DFT results

formula & system & theory & remark & result \\
\hline
cleavage of the Ir(C$_{2}$H$_{4}$)–CO bond in gas-phase Ir(C$_{2}$H$_{4}$)(CO) & - & CCSD(T)//ωB97X-D3(BJ) & not checked against measurements & dissociation energy at 0 K 2.26 eV \\
regular Si-Si bond near the Si$_{4}$O$_{5}$N$_{2}$/Si(001) interface & 1.0 Å into the Si from interface 1, at a site bonded to 1 O + 3 Si & HSE06 & one site in one model & net magnetic moment (spin only) in charge state 0 0.00 μB; shortest Si···Si separation across the vacancy, charge state 0 2.51 Å \\